Calculated properties

GGA-PBEsol gives 1L Al₂S₂Se (α-In₂Se₃ prototype, bottom→top S-Al-S-Al-Se) (relaxed from a polar starting structure with the fourfold-coordinated metal at the bottom and the sixfold-coordinated one on top) (remark: not checked against measurements) a cell parameter a of 3.618 angstrom, a thickness from atomic positions (z_max − z_min) of 5.92 angstrom, a vertical position of the middle anion relative to the mean of the two metal heights (positive up) of 0.353 angstrom, an OOP 2D polarization (positive when pointing up) of -17.37 pC/m and a V(top vacuum) − V(bottom vacuum) of -1.962 V. r²SCAN gives the 11 O atoms (those within 4 Å of the defect) at an O vacancy (charge +2; the missing O was bonded to 2 In and 1 Zn; nearest metals Zn at 2.4 Å, Zn at 2.6 Å, In at 2.7 Å, In at 3.0 Å and In at 3.1 Å) in amorphous indium gallium zinc oxide with an atomic ratio of In:Ga:Zn = 2:1:3 (remark: not checked against measurements; a learned potential made the glass; without the cell's charged background, about 0.2 eV higher per unit of positive charge) a site-averaged initial-state O 1s CLBE shift relative to the same sites without the defect of 0.11 eV. HSE06 on r2SCAN geometries predicts that an O atom (bonded to 4 Zn; 3.55 Å from the defect) at an O vacancy (charge +2; the missing O was bonded to 1 In and 3 Zn; nearest metals Zn at 2.4 Å, Zn at 2.5 Å, Zn at 2.7 Å, Zn at 3.1 Å and In at 3.1 Å) in In-Zn-O in the amorphous phase (In:Zn at. ratio 1:5) (remark: such values missed their lab check; a learned potential made the glass; includes a lasting rearrangement of the glass) has a ¹⁷O quadrupolar coupling constant C_Q of 1.71 MHz. rev-vdW-DF2 predicts that the band of the rock of CH3 bonded to Si (mixed with the wag of SiH2 bonded to C and Si; 2 modes per cell) at the reacting site after the step SiH3CH3(g) → SiH2CH3* + H* (at the two atoms of one dimer (bare Si and bare Si)) on bare Si₀.₂₅Ge₀.₇₅(001)-2×1 (computational cell 2.5 nm² in area) (remark: not checked against measurements; the product may have lower forms) has an infrared intensity per cell for polarization perpendicular to the surface of 87 km/mol. r2SCAN+rVV10 gives layered hexagonal phase of Al₀.₇₅Sc₀.₂₅N containing magnesium at 8.33% and silicon at 8.33% of the cation sites, constrained to stay flat (σ = 0, single SQS configuration, Al₂₈Sc₁₂Si₄Mg₄N₄₈) a mean Bader charge on Al atoms of 2.51 e, a mean Bader charge on Si atoms of 3.12 e, a mean Bader charge on Sc atoms of 1.88 e, a mean Bader charge on Mg atoms of 1.70 e and a mean Bader charge on N atoms of -2.34 e. r²SCAN predicts that polar o-HfO₂ co-doped on the cation sublattice with Al (3.12%) and P (3.12%) (σ = 0, single SQS configuration, Hf₃₀AlPO₆₄) (remark: not checked against measurements; a more distorted form of the stress-free polar phase is lower) has a ⟨ε∞⟩ of 4.60. GGA-PBEsol predicts that the (7 5 -1) surface of Rh in Fm-3m (unreconstructed, vicinal to (110)) (remark: not checked against measurements) has a surface energy σ of 2.97 J/m². PW6B95-D3(BJ)//ωB97X-D3(BJ) predicts that the gas-phase reaction MoO2(acac)2 + cyclo[NHSiH2NHSiH2] → MoO2(cyclo[NSiH2NHSiH2])(acac) + Hacac (second reactant: a molecular model of a silazane ring of two Si; surface modeled: silicon nitride; Hacac: acetylacetone (enol), acac: acetylacetonate) (remark: not checked against measurements; a structure keeps a stray imaginary mode) has a ΔHr(T = 298 K) of 33.8 kJ mol⁻¹. r2SCAN+rVV10 predicts that the reaction P-O + HBr → P-Br + H-O of one molecule with one P-O bond in borophosphosilicate glass (BPSG) with 3 B and 2 P atoms per 14 Si atoms (Si₂₈B₆P₄O₇₅ cell) (at one 1.58 Å bond picked as typical, with the attacked P bonded to 4 O, and the leaving O to 1 B and 1 P at an angle of 140° to the bond, in the product) (remark: the glass is a bond-switching model; other bonds change too) has a distance between the attacked P and the leaving O of 5.13 angstrom, a distance between the attacked P and the Br of the molecule of 2.13 angstrom, an internuclear distance r from the transferred H to the Br of the attacking molecule of 3.09 angstrom and a distance d(O–H) between the leaving and transferred atoms of 0.97 angstrom. RPBE//r2SCAN+rVV10 predicts that the reaction 1/2 F2(g) → F(surface) on initially bare GaAs(110), after adsorbing 17.7 F per nm² (1.35 nm² cell) (remark: r2SCAN+rVV10 missed its lab check on metals; a rebuilt layer, which a real surface needn't reach) has an integral reaction energy at this coverage, averaged from zero coverage of -2.97 eV and an average ΔE of reaction over the coverage range from 13.3 per nm² to the present coverage of -2.79 eV. HSE06 on r2SCAN geometries predicts that an O atom (bonded to 1 Ga and 3 Zn; 3.13 Å from the defect) at an O vacancy holding one H (charge -1; as H on metal; the missing O was bonded to 1 Ga and 3 Zn; nearest metals Zn at 1.7 Å, Ga at 1.9 Å, Zn at 1.9 Å, Zn at 2.0 Å and Zn at 3.5 Å) in Ga-Zn-O in the amorphous phase (Ga:Zn at. ratio 1:2) (remark: such values missed their lab check; a learned potential made the glass; it may ionize in a larger cell; metals trap two of the electrons, and in HSE06 such forms are almost never as stable as charge +1) has a ¹⁷O quadrupolar coupling constant C_Q of -2.72 MHz. ωB97M-V/SMD//B3LYP-D4 predicts that the second intermediate in the aqueous cleavage of the Si-O bond of Si(NH2)3-OSiH3 (a cluster model of silicon oxynitride) by H2F3⁻ (3 further explicit waters, etchant at 1 mol/L, associative path; at this point: adduct) has a Wiberg bond index (WBI) for the Si-O bond to the departing group of 0.70, an intrinsic atomic orbital partial charge on the central silicon atom of 1.84 e, an IAO partial charge of the leaving oxygen atom of -1.02 e and a bond order (Wiberg) of the new Si–F linkage of 0.50. HSE predicts that interstitial Ta in alpha-Al2O3 in R-3c (charge +1, spin 1, about S6 symmetry, nucleus: Al with 6 O at 1.85 to 1.98 Å, 5.15 Å from the atom with the most spin, mean of 6 alike) (remark: the isotropic part lacks core polarization) has a ²⁷Al Fermi contact coupling A_iso of 0.65 MHz and an axial part b of the aluminum-27 hyperfine interaction (A∥ = A_iso + 2b) of 0.19 MHz. r2SCAN+rVV10//rev-vdW-DF2 predicts that CHNH adsorbed on Al/Cu-terminated η2-CuAl(001) (axes b < c < a) (remark: the same calculation in rev-vdW-DF2 missed its lab check) has a formation energy taking CH₄(g), NH₃(g) and H₂(g) as reference states of 1.15 eV. GGA-PBEsol gives perovskite-type SrZrO₃ with 1 Zn on the Zr sublattice and 1 vacancy on the O sublattice per 8 formula units (minimum-energy configuration among those sampled, fully optimized, P1 symmetry, a ≤ b ≤ c in pseudocubic notation) (remark: not checked against measurements; the cell is polar, so this may be a frozen ferroelectric's response; includes local shifts around the defects) a P_ion (formal charges) of 4.9 μC/cm². HISS gives V_Si + 4 H near the SiO₂/Si₀.₇₅Ge₀.₂₅(001) interface, Si₀.₇₅Ge₀.₂₅ strained to the Si lattice (located in Si₀.₇₅Ge₀.₂₅, interface 1 at a distance of 3.5 Å) (remark: one site in one model; a nearby site is lower; a lower state of another sort isn't counted; includes a wider rearrangement of the stack; not checked against measurements) an energy of reaction for passivation, with the atomic chemical potential fixed by H₂ molecules and EF at the centre of the Si₀.₇₅Ge₀.₂₅ band gap (negative if energy is released) of -3.50 eV.